First-principles data

## Ti3N2(011) surface (Immm, orthorhombic)
r2SCAN results
work function: 3.52 eV

## CrB-type YCo(010) surface
r2SCAN results
work function: 3.08 eV